DFT results

| compound | symmetry | system | functional | remark | result |
|---|---|---|---|---|---|
| bulk AlP (F-43m) in which 3.12% of the aluminum sites are occupied by silicon (impurity density 7.6×10²⁰ cm⁻³) | - | periodic array of neutral dopants, at the undoped r2SCAN lattice, no spin-orbit coupling | LAK on r²SCAN geometries | not checked against measurements | height of the Fermi level above the conduction band bottom in the undoped crystal with the same free-electron density and a uniform neutralising background 0.324 eV |
| Si3N4 on the polar planes of GaN | - | Si atom (bonded to 4 N at 1.69 to 1.81 Å; 1.7 Å from the defect's centre; 3.0 Å into the amorphous Si3N4 from the interface at the N face (000-1) of GaN) at an N vacancy (charge +3; 4.0 Å into the amorphous Si3N4 from the interface at the N face (000-1) of GaN) in a stack | PBEsol ΔSCF on HSE06 geometries | atoms' shifts narrowly missed their lab check; one small model of the interface; the frozen core made Si's shifts 12% too large in test molecules | core-level shift (CLS) of Si 2p from its mean binding energy inside the pristine (defect-free) amorphous Si3N4 1.00 eV; Si 2p initial-state shift with respect to the average binding energy in the interior of the amorphous Si3N4 without the defect 1.04 eV; final-state contribution to the Si 2p core-level shift relative to the mean line inside defect-free amorphous Si3N4 -0.04 eV |
| amorphous In-Zn oxide (In:Zn = 2:1) | - | O atom (neighbours Zn at 1.98 Å (which has 4 O), In at 2.09 Å (4 O), In at 2.18 Å (6 O), In at 2.23 Å (6 O); 3.18 Å from the defect) at an O vacancy holding one H (charge +1; as H on metal; the missing O was bonded to 3 In and 1 Zn; nearest metals In at 2.1 Å, Zn at 2.4 Å, In at 2.6 Å, In at 2.7 Å and In at 3.0 Å) | HSE06 ΔSCF on r²SCAN geometries | not checked against measurements; a learned potential made the glass; includes a lasting rearrangement of the glass; without the cell's charged background, about 0.2 eV higher per unit of positive charge | O 1s core-level shift (CLS) from the mean O binding energy in the pristine film 0.53 eV |
| hexagonal La2O3 | P-3m1, trigonal | nitrogen-for-oxygen substitution (N_O), net spin 0 μB at charge +1 and 1 μB at charge 0, in a metastable form at charge +1 | DD-r²SCAN | one charge is never the lowest (negative U); a lower electronic state was found; the carrier changes its orbital on the way; one vibration describes it poorly; from an extrapolated curve; such barriers missed their lab check, and real ones can be far lower | classical thermal barrier for electron capture from the 1D configuration-coordinate model, starting charge state +1 0.01 eV |
| a-GaZnO (Ga:Zn = 2:1) | - | O atom (neighbours Ga at 1.80 Å (which has 4 O), Ga at 1.87 Å (4 O), Ga at 2.07 Å (5 O)), defect-free, quenched sample 5, rearranged to a lower form, 1 eV broadening, energy scale calibrated to ZnO's measured peak | r²SCAN with half a core hole | not checked against measurements; a learned potential made the glass | oxygen K-edge photoabsorption cross section at peak 1 of 2 0.85 Mb; peak absorption cross section at the oxygen K edge (2nd peak out of 2) 1.14 Mb |
| interstitial F at the coincidence interface of tetragonal MoSi2(110) with TiN(001) | - | one solute atom per 1.06 nm², matched at 6:12 surface cells, rotated by 1.7°, TiN strained by 2.7% and -3.8% | RPBE | the same calculation in r2SCAN missed its lab check; an idealized interface, with no sites tried inside the TiN | solute-induced change in the work of separation per solute atom in the Rice-Wang model, solute on the MoSi2 side after fracture (negative = embrittling) -2.50 eV |
| B2H6 over fluorinated rutile SnO2(110) bearing F at 4.7 nm⁻² in terminal and 4.7 nm⁻² in bridging sites | - | coverage 0.78 per nm², intact | r²SCAN+rVV10 | at best metastable, as a reacted form is lower in r2SCAN+rVV10 | substrate deformation energy E_def,sub 0.01 eV; energy cost of distorting the adsorbate from its free geometry to its adsorbed geometry 0.00 eV; adsorbate-surface interaction energy relative to the deformed fragments -0.29 eV; change in nonlocal dispersion energy on adsorption -0.16 eV |
| In-substituted polar orthorhombic HfO2 with In on 6.25% of cation sites and 1.56% of the O sites vacant to compensate it | - | (001) film at 0% biaxial strain, one quasi-random Hf30In2O63 cell, uniform polarization reversal through the tetragonal structure | DFT (LDA) | not checked against measurements | polarisation switching barrier 63.3 meV per formula unit; reaction energy of polarization switching, E_final − E_initial, without dopant rearrangement -0.8 meV per formula unit; switched charge density along c divided by two (Ps) 52.7 μC/cm2 |
| WC | P-6m2, hexagonal | vacancy-mediated platinum diffusion, on C's site, paired with a vacancy of C | DFT-r2SCAN | not checked against measurements; an upper bound; activation energies built on it missed their lab check | barrier to migration parallel to the (001) plane 4.19 eV; upper bound on the barrier to 3D long-range migration, Em 5.02 eV; highest transition-state energy among the impurity hops, referenced to the ground-state impurity–vacancy complex 1.74 eV |
| wurtzite AlN co-doped with Ca (8.33% of cation sites) and Hf (8.33% of cation sites) | - | (0001) film at +3% biaxial strain, one quasi-random Al40Ca4Hf4N48 cell, uniform polarization reversal through the layered hexagonal structure | r²SCAN+rVV10 | - | VTS per cation 20.70 Å^3; c/a (TS) 1.331; calculated bandgap (at the transition state) 2.25 eV |
| F-substituted cubic SrTiO3 (Pm-3m) ([F] = 1.0×10²¹ cm⁻³, 2.08% of O sites) | - | periodic array of neutral dopants, at the undoped r2SCAN lattice, no spin-orbit coupling | HSE06 on r²SCAN geometries | this method missed its lab check; forms that distort the whole host were lower | calculated doped-minus-undoped band gap difference using the host-like band edges 0.109 eV |
| GeSe2 in the amorphous state | - | one triplet O2 molecule, at one cell's bottleneck, centred 2.47 Å from the nearest atom of the undisturbed glass, closest contact O to Se 3.01 Å, at the transition state | r²SCAN+rVV10 | a learned potential made the glass; the search can miss sites where the gas takes an electron or reacts; the top is approximate, as no saddle converged | harmonic wavenumber ν̃ of the highest-frequency guest mode in a rigid glass matrix 1540 cm⁻¹; 2nd highest guest harmonic frequency in the frozen-host approximation 170 cm⁻¹; 3rd highest harmonic frequency of the guest (host atoms fixed) 140 cm⁻¹; harmonic vibrational frequency of the guest's 4th highest mode with the glass atoms frozen 100 cm⁻¹; harmonic vibrational frequency of the guest's 5th highest mode with the glass atoms frozen 80 cm⁻¹ |
| NH2/NH-terminated a-Si3N4 (4.3 NH2 nm⁻², 4.3 NH nm⁻²) | - | etch step (*N)Si(OH)3 + H2O(g) → *NH + Si(OH)4(g) (H2O breaking the last Si-N back bond; once the site has reacted with 2 H2O), at the Si that starts bonded to O at 1.63, O at 1.64, O at 1.64 and N at 1.71 Å, whose 1.71 Å bond breaks, 1.16 nm² cell | r²SCAN+rVV10 | not checked against measurements; one patch of a glass that a learned potential made; one site of one small amorphous model; the surface is metastable, as it has a lower form | adsorption energy ΔE_ads of the unreacted species (more negative = more strongly bound) -0.69 eV |
| isolated slab with 5 metal-atom layers built from bulk antipolar Pbca HfO2 in the (211) orientation | - | indexed on a 10.0 × 5.2 × 5.0 Å cell, with 3 HF taken up on each face per 89 Å² cell | one-shot HSE06 on r²SCAN+rVV10 orbitals and geometries | this method missed its lab check; sensitive to the arrangement of H; the k-mesh can miss a band edge | ionisation energy from the bulk band edge (mean of both faces) 8.80 eV |
| isolated slab with 6 metal-atom layers built from bulk ferroelectric Pca21 Hf0.5Zr0.5O2 in the (001) orientation | - | polar axis c, Hf and Zr in alternate planes, with 1 NH3 taken up on each face per 26 Å² cell, faces named by its polarization as cut | r²SCAN+rVV10 | not checked against measurements; the film left that phase as it relaxed, and what it became depends on the search; rough, as the bare film leaves this phase | binding energy per adsorbed NH3 relative to the pristine film (negative for favorable binding) -1.115 eV |
| ZrSiO4 | I41/amd | interstitial H, charge 0, spin 1/2, about C1 symmetry, nucleus: H with 1 O at 0.99 Å and 1 Zr at 2.53 Å, part of the defect, 2.53 Å from the atom with the most spin | r²SCAN on HSE06 geometries | this charge is never the stable one | ¹H isotropic hyperfine coupling constant 8.14 MHz; ¹H anisotropic hyperfine constant b (A∥ = a + 2b) 4.13 MHz; local spin population from Voronoi analysis 0.018 electrons |
| HCHO* → CH2* + O* on Mo(110) precovered with 10.7 O/nm² | - | 1.12 nm² cell | harmonic transition-state theory on optB88-vdW//rev-vdW-DF2 | the same calculation in rev-vdW-DF2 missed its lab check on clean surfaces' barriers; the layer has a lower arrangement that the search missed | log10 of the forward rate coefficient in s⁻¹ at 200 °C 4.5; log10 of the forward rate coefficient in s⁻¹ at 300 °C 6.1; log10 of the forward rate coefficient in s⁻¹ at 400 °C 7.1 |
| adsorbate-free Si(100) with tilted dimers in a p(2×2) arrangement | - | gain peak (mostly the antisymmetric C-H stretch of CH3 bonded to N) in the infrared difference spectrum (after less before, reacting groups only, field normal to the surface, 20 cm-1 line width) of the step SiMe3(NMe2) → SiMe3* + NMe2*, 1.2 nm² cell | r²SCAN+rVV10 | not checked against measurements; the product may have lower forms | IR intensity gained per cell (single-line equivalent at equal height) 21 km/mol |
| AlH2Cl adsorbed on the Al/Cu-terminated (101) surface of θ-CuAl2 | - | - | rev-vdW-DF2 | - | ΔE_ZPE upon adsorption 0.05 eV; adsorbate net charge from Bader charge analysis -0.46 e; work-function difference between the surface with and without the adsorbate, one adsorbate per 1.41 nm² 0.40 eV; highest adsorbate normal-mode frequency (harmonic approximation) 1464 cm⁻¹ |
| AlSb (F-43m) with C on 1.56% of the Sb sites (2.7×10²⁰ cm⁻³) | - | periodic array of neutral dopants, at the undoped r2SCAN+rVV10 lattice, no spin-orbit coupling | TASK on r²SCAN geometries | not checked against measurements | VBM shift upon doping, with host-core alignment 0.031 eV; Bloch character retained by the valence band edge 98 %; C character of the VBM 0.4 %; doping-induced conduction band edge shift (aligned at the host cores) -0.005 eV; Bloch character retained by the conduction band edge 86 %; percentage contribution of carbon to the conduction band minimum (CBM) 2.6 % |
| SiF3N(CH3)2* on Si/Ti-terminated Ti5Si3(0001) | - | - | optB88-vdW//rev-vdW-DF2 | the same calculation in rev-vdW-DF2 missed its lab check; the program warned about an electronic state | adsorption energy (negative values indicate binding) -2.12 eV; formation energy w.r.t. CH4(g), NH3(g), SiH4(g), HF(g) and H2(g) -4.91 eV |
| wurtzite GaN | - | defect pair of a zinc-for-gallium substitution and an indium-for-gallium substitution (Zn_Ga–In_Ga), charge 0, spin 1/2, about Cs symmetry, nucleus: Ga with 4 N at 1.94 to 1.96 Å, 1.94 Å from the atom with the most spin | PBEsol on HSE06 geometries | - | e²qQ/h for ⁶⁹Ga 8.60 MHz; local spin population from Voronoi analysis -0.002 electrons |
| amorphous SiO2 (densified) containing one interstitial Ni atom | - | charge -1, Fermi level at mid-gap, mean over cells' lowest sites | DFT-r2SCAN | not checked against measurements; the glass is a bond-switching model | solution energy with respect to elemental bulk Ni 4.47 eV; solution energy relative to a free Ni atom -0.12 eV |
| Al(CH3)3 adsorbed on Al/Sc-terminated Al3Sc(111) precovered with 5.2 I per nm² | - | 1.16 nm² cell | rev-vdW-DF2 | this method missed its lab check on clean surfaces | adsorption energy (negative values indicate binding) -0.57 eV |